## CaFeO$_{14}$P$_4$V in P1, no. 1
r²SCAN+U and HSE06 results
static k value: 8.2

## Al$_3$Ge$_2$O$_{14}$SbSr$_3$ in P321, no. 150
DFT-r2SCAN results
static k value: 10.5

## LaMg$_2$N$_4$Ta in Pmn2$_1$, no. 31
DFT-r2SCAN results
static k value: 12.8

## downeyite (O$_2$Se)
r²SCAN and r²SCAN+rVV10 results
static k value: 9.9

## Ba2FeGe2O7 in P-421m
r²SCAN+U and HSE06 results
static k value: 9.3

## Zn4P6N12Te in I-43m
DFT-r2SCAN results
static k value: 8.4

## BaMg$_2$O$_8$V$_2$ in I4$_1$/acd, no. 142
DFT-r2SCAN results
static k value: 12.0

## BaMg$_2$O$_7$Sn$_2$ in I4/mmm, no. 139
DFT-r2SCAN results
static k value: 14.6

## ScZr3F15 in R-3c
DFT-r2SCAN results
static k value: 10.4

## O$_{11}$Sr$_4$V$_4$ in Pm, no. 6
r²SCAN+U and HSE06 results
static k value: 33.2

## perovskite GaNdO$_3$
DFT-r2SCAN results
static k value: 20.2
experiment: static permittivity 24

## InSe3 in P1
r²SCAN and r²SCAN+rVV10 results
static k value: 12.1

## BNbO$_4$ in I4$_1$/amd, no. 141
DFT-r2SCAN results
static k value: 16.8

## O$_7$S$_2$Zn in P-1, no. 2
DFT-r2SCAN results
static k value: 5.8

## Pt2SnO6 in C2/m
r²SCAN and r²SCAN+rVV10 results
static k value: 9.6

## Ca$_6$GeO$_8$ in Fm-3m, no. 225
DFT-r2SCAN results
static k value: 11.6

## CaAlSiO4F in C2/c
DFT-r2SCAN results
static k value: 9.1

## SeF in P1
r²SCAN and r²SCAN+rVV10 results
static k value: 5.9

## Ag$_3$Cu$_3$P$_2$S$_8$ in P1, no. 1
DFT-r2SCAN results
static k value: 9.6

## orthorhombic H$_2$KO$_4$P
DFT-r2SCAN results
static k value: 5.9
experiment: static permittivity 4.9 (low-temperature value from linear fit of data 15 mK to 7 K, extrapolated to 0 K)

## Cs$_2$Se$_4$Si in C2/m, no. 12
r²SCAN and r²SCAN+rVV10 results
static k value: 6.5

## As$_2$O$_7$SrZn in P2$_1$/c, no. 14
DFT-r2SCAN results
static k value: 8.4

## S$_2$Zn in Pa-3, no. 205
DFT-r2SCAN results
static k value: 16.4

## O$_{11}$P$_2$Te$_3$ in P2$_1$/c, no. 14
DFT-r2SCAN results
static k value: 15.1